First-principles data

crystal & symmetry & case & functional & remark & result \\
\hline
V_O+H near the interface of Al$_2$O$_3$ and Ga-terminated GaAs(001) & - & 0.1 Å into the amorphous Al2O3 from interface 1, the upper cation-terminated (001) face of GaAs against Al2O3 & r²SCAN & one site in one model; includes a wider rearrangement of the stack; not checked against measurements & binding energy (positive if bound) relative to a free H atom (charge +1 before and after) 2.31 eV; binding energy (positive if bound) relative to a free H atom (charge 0 before and after) 1.89 eV \\
interstitial H near the Al$_2$O$_3$/Ge(001) interface & - & 0.3 Å into the Ge from interface 2, the lower (001) face of Ge against Al2O3, bonded to 1 O at charge +1, bonded to 1 O at charge -1 & HSE06 & one site in one model; the H stays a proton, with its electrons on the stack's own atoms; its depth differs with its charge & net spin moment (charge state -1) 0.00 μB; length of the H atom's shortest bond, to O (charge state -1) 0.983 Å; intrinsic atomic orbital (IAO) charge of the H atom (charge state -1) 0.38 e \\
2H-MoTe2 (P63/mmc) with C on 2.08% of the Te sites (5.4×10²⁰ cm⁻³) & - & bulk layered crystal, periodic array of neutral dopants, at the undoped r2SCAN+rVV10 lattice, no spin-orbit coupling & r2SCAN on r2SCAN+rVV10 geometries & not checked against measurements & band velocity relative to the undoped band's (corrected for the array's band folding, valence band, at the level that one hole per dopant would reach) 0.29; spectral weight kept by the unfolded band (valence band, at the level that one hole per dopant would reach) 56 %; share of the band on C (valence band, at the level that one hole per dopant would reach) 1.1 %; share of the band on the replaced atom before doping (valence band, at the level that one hole per dopant would reach) 0.6 % \\
dimerized silicon (100)-(2×1) with one Si–H bond per dimer atom & - & reaction Si-H* + Al(OMe)3 → Si-Al(OMe)2* + MeOH (ligand exchange on a hydrogen-ended surface), A$_{cell}$ = 1.18 nm² & r2SCAN+rVV10 & not checked against measurements & adsorption energy before reaction (negative if bound) -0.62 eV; reaction energy (from the separated reactants to the separated products) 0.65 eV; reaction energy (from the separated reactants to the adsorbed products, before desorption) -0.62 eV; desorption energy of the gaseous product 1.27 eV \\
the aqueous cleavage of the Si-N bond of SiF3-NHSi(NH2)3 (a cluster model of silicon nitride) by H3PO4 & - & 3 further explicit waters, etchant at 1 mol/L, associative path & LC-ωPBE-D3(BJ)/SMD//B3LYP-D4 & this method missed its lab check & Gibbs energy of the reactant complex relative to the separated reactants (25 °C) -7.2 kJ/mol; Gibbs energy of the first transition state relative to the separated reactants (Si-O forms, 25 °C) 7.9 kJ/mol; Gibbs energy of the first intermediate relative to the separated reactants (adduct, 25 °C) -44.9 kJ/mol; Gibbs energy of the second transition state relative to the separated reactants (2 H transfers, 25 °C) -8.2 kJ/mol; Gibbs energy of the second intermediate relative to the separated reactants (adduct, 25 °C) -39.5 kJ/mol; Gibbs energy of the third transition state relative to the separated reactants (Si-N breaks, 25 °C) -18.9 kJ/mol \\
H_i near the SiO$_2$/4H-SiC(1$\bar{1}$00) interface & - & 1.8 Å into the 4H-SiC from interface 2, bonded to 1 Si at charge +1, bonded to 1 Si at charge -1 & HSE06 & one site in one model; includes a wider rearrangement of the stack; involves a charge that breaks a bond of the interface's own; the defect moves or rebonds away from this site; this method missed its lab check & effective correlation energy U (charge 0) 1.12 eV \\
AlN & - & H–Li complex ($\mathrm{H_{i}}$–$\mathrm{Li_{Al}}$), charge 0, spin 1/2, about Cs symmetry, nucleus: N with 4 Al at 1.88 to 1.90 Å, 2.9 Å from the atom with the most spin, mean of 2 alike & DD-PBE0 on HSE06 geometries & - & isotropic ¹⁴N hyperfine coupling a 2.76 MHz; axial ¹⁴N hyperfine coupling b (A∥ = a + 2b) 2.58 MHz; quadrupole coupling eQVzz/h of ¹⁴N 0.18 MHz; net spin on the atom (in its Voronoi cell) 0.044 electrons \\
HfN & Fm$\bar{3}$m & $\mathrm{I_{i}}$ migration, stable configuration: substitutional I on the N sublattice plus the ejected N atom & PBEsol + harmonic transition-state theory on rescaled r2SCAN geometries and vibrations & not checked against measurements; the lowest interstitial has a host atom off its site, which may take a high barrier to reach; the small cell strains the interstitial, raising its energy; the small cell strains the saddle, raising its energy; a lower path may have been missed; most of the impurity would be trapped at vacancies, so a measured diffusivity would be lower; reaching this path from the most stable site may cost more & log10 of the diffusivity in m²/s (100 °C) -54.3; log10 of the diffusivity in m²/s (400 °C) -33.2; log10 of the diffusivity in m²/s (800 °C) -23.4; activation energy of diffusion (Arrhenius slope at 400 °C) 3.51 eV; log10 of the diffusion prefactor D0 in m²/s (400 °C) -7.0 \\